Simulation summary

## Zr2FeSb (space group P21/m)
r²SCAN results
EFG tensor eigenvalue V<sub>zz</sub> for Fe: -2.67 ×10²¹ V/m²
η<sub>Q</sub>(Fe): 0.46
EFG tensor eigenvalue V<sub>zz</sub> for Sb: 2.42 ×10²¹ V/m²
η<sub>Q</sub>(Sb): 0.83
magnitude of e²qQ/h at the Sb site: 31.8 MHz
highest Sb NQR frequency: 8.64 MHz

## Ba4In6Bi7 (space group Im-3m)
r²SCAN+rVV10 results
EFG tensor eigenvalue V<sub>zz</sub> for Ba: 7.59 ×10²¹ V/m²
η<sub>Q</sub>(Ba): 0.00
magnitude of e²qQ/h at the Ba site: 43.3 MHz
highest Ba NQR frequency: 21.7 MHz

## RbBF4 (space group Pnma)
r²SCAN results
EFG tensor eigenvalue V<sub>zz</sub> for Rb: -1.79 ×10²¹ V/m²
η<sub>Q</sub>(Rb): 0.83
magnitude of e²qQ/h at the Rb site: 5.77 MHz
highest Rb NQR frequency: 3.20 MHz
EFG tensor eigenvalue V<sub>zz</sub> for B: -0.132 ×10²¹ V/m²
η<sub>Q</sub>(B): 0.73

## Ca<sub>3</sub>Rh<sub>4</sub>Al<sub>12</sub> (space group P6<sub>3</sub>/mmc, No. 194)
r²SCAN results
EFG tensor eigenvalue V<sub>zz</sub> for Ca: 3.08 ×10²¹ V/m²
η<sub>Q</sub>(Ca): 0.32
magnitude of e²qQ/h at the Ca site: 3.04 MHz
highest Ca NQR frequency: 0.645 MHz

## K<sub>3</sub>YPu<sub>2</sub>O<sub>9</sub> (space group C2, No. 5)
r²SCAN+U results
EFG tensor eigenvalue V<sub>zz</sub> for Y: -1.68 ×10²¹ V/m²
η<sub>Q</sub>(Y): 0.67

## K<sub>2</sub>MgZnF<sub>6</sub> (space group P4/mmm, No. 123)
r²SCAN results
EFG tensor eigenvalue V<sub>zz</sub> for K: 0.10 ×10²¹ V/m²
η<sub>Q</sub>(K): 0.88
magnitude of e²qQ/h at the K site: 0.146 MHz
highest K NQR frequency: 0.082 MHz
EFG tensor eigenvalue V<sub>zz</sub> for Mg: 0.169 ×10²¹ V/m²
η<sub>Q</sub>(Mg): 0.00

## K<sub>4</sub>Y<sub>3</sub>MnTe<sub>8</sub> (space group R-3m, No. 166)
r²SCAN+rVV10 results
EFG tensor eigenvalue V<sub>zz</sub> for Y: 1.05 ×10²¹ V/m²
η<sub>Q</sub>(Y): 0.97
EFG tensor eigenvalue V<sub>zz</sub> for Mn: -0.12 ×10²¹ V/m²
η<sub>Q</sub>(Mn): 0.00
magnitude of e²qQ/h at the Mn site: 0.970 MHz
highest Mn NQR frequency: 0.291 MHz

## ZnAl<sub>2</sub>S<sub>4</sub> (space group Fd-3m, No. 227)
r²SCAN results
EFG tensor eigenvalue V<sub>zz</sub> for Zn: 0.00 ×10²¹ V/m²
EFG tensor eigenvalue V<sub>zz</sub> for Al: -0.178 ×10²¹ V/m²
η<sub>Q</sub>(Al): 0.00
magnitude of e²qQ/h at the Al site: 0.631 MHz
highest Al NQR frequency: 0.189 MHz
EFG tensor eigenvalue V<sub>zz</sub> for S: 2.87 ×10²¹ V/m²

## Sr<sub>2</sub>MgAg<sub>2</sub>Zn (space group Ibam, No. 72)
r²SCAN results
EFG tensor eigenvalue V<sub>zz</sub> for Sr: 1.47 ×10²¹ V/m²
η<sub>Q</sub>(Sr): 0.30
magnitude of e²qQ/h at the Sr site: 10.8 MHz
highest Sr NQR frequency: 1.79 MHz
EFG tensor eigenvalue V<sub>zz</sub> for Mg: -0.36 ×10²¹ V/m²
η<sub>Q</sub>(Mg): 0.73

## Y<sub>5</sub>In<sub>3</sub>Al (space group P6<sub>3</sub>/mcm, No. 193)
r²SCAN results
EFG tensor eigenvalue V<sub>zz</sub> for In: -11.4 ×10²¹ V/m²
η<sub>Q</sub>(In): 0.19
magnitude of e²qQ/h at the In site: 212 MHz
highest In NQR frequency: 35.3 MHz
EFG tensor eigenvalue V<sub>zz</sub> for Al: -0.08 ×10²¹ V/m²
η<sub>Q</sub>(Al): 0.00

## CaYNi4P4 (space group P4/mmm)
r²SCAN results
EFG tensor eigenvalue V<sub>zz</sub> for Ca: -0.55 ×10²¹ V/m²
η<sub>Q</sub>(Ca): 0.00
magnitude of e²qQ/h at the Ca site: 0.547 MHz
highest Ca NQR frequency: 0.117 MHz
EFG tensor eigenvalue V<sub>zz</sub> for Y: -1.69 ×10²¹ V/m²
η<sub>Q</sub>(Y): 0.00

## Sr<sub>5</sub>Ga<sub>2</sub>Al<sub>3</sub>Sn (space group P-6m2, No. 187)
r²SCAN results
EFG tensor eigenvalue V<sub>zz</sub> for Ga: -3.28 ×10²¹ V/m²
η<sub>Q</sub>(Ga): 0.00
magnitude of e²qQ/h at the Ga site: 13.6 MHz
highest Ga NQR frequency: 6.78 MHz
EFG tensor eigenvalue V<sub>zz</sub> for Al: 0.67 ×10²¹ V/m²
η<sub>Q</sub>(Al): 0.67

## Ru<sub>2</sub>Rh<sub>6</sub>Pt (space group C2/m, No. 12)
r²SCAN results
EFG tensor eigenvalue V<sub>zz</sub> for Ru: 0.48 ×10²¹ V/m²
η<sub>Q</sub>(Ru): 0.85
magnitude of e²qQ/h at the Ru site: 5.34 MHz
highest Ru NQR frequency: 1.45 MHz

## Fr2LiAsS4 (space group Cmc21)
r²SCAN+rVV10 results
EFG tensor eigenvalue V<sub>zz</sub> for Li: -0.029 ×10²¹ V/m²
η<sub>Q</sub>(Li): 0.21
magnitude of e²qQ/h at the Li site: 0.028 MHz
highest Li NQR frequency: 0.014 MHz
EFG tensor eigenvalue V<sub>zz</sub> for As: 0.69 ×10²¹ V/m²
η<sub>Q</sub>(As): 0.31

## CsBrO<sub>3</sub> (space group R3m, No. 160)
r²SCAN results
EFG tensor eigenvalue V<sub>zz</sub> for Cs: 2.74 ×10²¹ V/m²
η<sub>Q</sub>(Cs): 0.00
magnitude of e²qQ/h at the Cs site: 0.228 MHz
highest Cs NQR frequency: 0.049 MHz
EFG tensor eigenvalue V<sub>zz</sub> for Br: -45.5 ×10²¹ V/m²
η<sub>Q</sub>(Br): 0.00

## ordered In<sub>0.75</sub>Al<sub>0.25</sub>Sb (space group P-43m, No. 215)
r²SCAN+rVV10 results
EFG tensor eigenvalue V<sub>zz</sub> for In: 2.03 ×10²¹ V/m²
η<sub>Q</sub>(In): 0.00
magnitude of e²qQ/h at the In site: 38.0 MHz
highest In NQR frequency: 6.33 MHz
EFG tensor eigenvalue V<sub>zz</sub> for Al: 0.00 ×10²¹ V/m²
EFG tensor eigenvalue V<sub>zz</sub> for Sb: -2.56 ×10²¹ V/m²

## Y<sub>4</sub>Ru<sub>2</sub>Pt (space group R-3m, No. 166)
r²SCAN results
EFG tensor eigenvalue V<sub>zz</sub> for Ru: -0.27 ×10²¹ V/m²
η<sub>Q</sub>(Ru): 0.00
magnitude of e²qQ/h at the Ru site: 2.99 MHz
highest Ru NQR frequency: 0.898 MHz

## BaLaMnTe<sub>4</sub> (space group P2<sub>1</sub>/m, No. 11)
r²SCAN+rVV10 results
EFG tensor eigenvalue V<sub>zz</sub> for Ba: 3.69 ×10²¹ V/m²
η<sub>Q</sub>(Ba): 0.60
magnitude of e²qQ/h at the Ba site: 21.1 MHz
highest Ba NQR frequency: 11.1 MHz
EFG tensor eigenvalue V<sub>zz</sub> for La: 4.09 ×10²¹ V/m²
η<sub>Q</sub>(La): 0.42

## cryolite-type Na<sub>3</sub>ScCl<sub>6</sub>
r²SCAN results
EFG tensor eigenvalue V<sub>zz</sub> for Sc: -0.54 ×10²¹ V/m²
η<sub>Q</sub>(Sc): 0.31
magnitude of e²qQ/h at the Sc site: 2.86 MHz
highest Sc NQR frequency: 0.606 MHz

## Po<sub>3</sub>Br (space group P-1, No. 2)
r²SCAN+rVV10 results
EFG tensor eigenvalue V<sub>zz</sub> for Br: -6.87 ×10²¹ V/m²
η<sub>Q</sub>(Br): 0.34
magnitude of e²qQ/h at the Br site: 51.3 MHz
highest Br NQR frequency: 26.1 MHz

## YSc2Sn (space group P4/mmm)
r²SCAN results
EFG tensor eigenvalue V<sub>zz</sub> for Sn: 3.95 ×10²¹ V/m²
η<sub>Q</sub>(Sn): 0.00

## NbRhAuZn (space group P4mm, No. 99)
r²SCAN results
EFG tensor eigenvalue V<sub>zz</sub> for Zn: 0.67 ×10²¹ V/m²
η<sub>Q</sub>(Zn): 0.00
magnitude of e²qQ/h at the Zn site: 1.98 MHz
highest Zn NQR frequency: 0.595 MHz

## ScNi<sub>4</sub>Sn<sub>6</sub> (space group I-42m, No. 121)
r²SCAN results
EFG tensor eigenvalue V<sub>zz</sub> for Sc: 0.26 ×10²¹ V/m²
η<sub>Q</sub>(Sc): 0.00
magnitude of e²qQ/h at the Sc site: 1.39 MHz
highest Sc NQR frequency: 0.297 MHz
EFG tensor eigenvalue V<sub>zz</sub> for Ni: -2.36 ×10²¹ V/m²
η<sub>Q</sub>(Ni): 0.18

## Li<sub>3</sub>ScCd<sub>4</sub> (space group P4/mmm, No. 123)
r²SCAN results
EFG tensor eigenvalue V<sub>zz</sub> for Sc: 0.76 ×10²¹ V/m²
η<sub>Q</sub>(Sc): 0.00
magnitude of e²qQ/h at the Sc site: 4.06 MHz
highest Sc NQR frequency: 0.871 MHz

## Rh<sub>2</sub>NiGa (space group P4/mmm, No. 123)
r²SCAN results
EFG tensor eigenvalue V<sub>zz</sub> for Ga: 1.84 ×10²¹ V/m²
η<sub>Q</sub>(Ga): 0.00
magnitude of e²qQ/h at the Ga site: 7.59 MHz
highest Ga NQR frequency: 3.80 MHz

## Na<sub>5</sub>Cr(PO<sub>4</sub>)<sub>2</sub>F<sub>2</sub> (space group P-3, No. 147)
r²SCAN+U results
EFG tensor eigenvalue V<sub>zz</sub> for F: 7.51 ×10²¹ V/m²
η<sub>Q</sub>(F): 0.18

## Fe<sub>2</sub>Ni<sub>9</sub>Ga (space group P4/mmm, No. 123)
r²SCAN results
EFG tensor eigenvalue V<sub>zz</sub> for Fe: 0.35 ×10²¹ V/m²
η<sub>Q</sub>(Fe): 0.00
EFG tensor eigenvalue V<sub>zz</sub> for Ga: 0.04 ×10²¹ V/m²
η<sub>Q</sub>(Ga): 0.00
magnitude of e²qQ/h at the Ga site: 0.166 MHz
highest Ga NQR frequency: 0.083 MHz

## ordered Ga<sub>1.5</sub>Al<sub>0.5</sub>Br<sub>3</sub> (space group Cmc2<sub>1</sub>, No. 36)
r²SCAN+rVV10 results
EFG tensor eigenvalue V<sub>zz</sub> for Al: -0.66 ×10²¹ V/m²
η<sub>Q</sub>(Al): 0.68
magnitude of e²qQ/h at the Al site: 2.35 MHz
highest Al NQR frequency: 0.655 MHz

## Ba4Ge3S9Cl2 (space group P63)
r²SCAN+rVV10 results
EFG tensor eigenvalue V<sub>zz</sub> for Ge: -7.74 ×10²¹ V/m²
η<sub>Q</sub>(Ge): 0.75
magnitude of e²qQ/h at the Ge site: 36.7 MHz
highest Ge NQR frequency: 5.83 MHz

## Ba<sub>3</sub>InSb<sub>2</sub>O<sub>9</sub> (space group P-3m1, No. 164)
r²SCAN results
EFG tensor eigenvalue V<sub>zz</sub> for In: -1.00 ×10²¹ V/m²
η<sub>Q</sub>(In): 0.00
magnitude of e²qQ/h at the In site: 18.7 MHz
highest In NQR frequency: 3.11 MHz
EFG tensor eigenvalue V<sub>zz</sub> for Sb: -1.06 ×10²¹ V/m²
η<sub>Q</sub>(Sb): 0.00

## Zn<sub>2</sub>PtBr<sub>8</sub> (space group C2/m, No. 12)
r²SCAN+rVV10 results
EFG tensor eigenvalue V<sub>zz</sub> for Zn: -4.18 ×10²¹ V/m²
η<sub>Q</sub>(Zn): 0.76
magnitude of e²qQ/h at the Zn site: 12.3 MHz
highest Zn NQR frequency: 3.39 MHz

## NaLiAg<sub>2</sub>I<sub>4</sub> (space group I-4, No. 82)
r²SCAN+rVV10 results
EFG tensor eigenvalue V<sub>zz</sub> for Na: -0.066 ×10²¹ V/m²
η<sub>Q</sub>(Na): 0.00
magnitude of e²qQ/h at the Na site: 0.165 MHz
highest Na NQR frequency: 0.083 MHz
EFG tensor eigenvalue V<sub>zz</sub> for Li: 0.012 ×10²¹ V/m²
η<sub>Q</sub>(Li): 0.00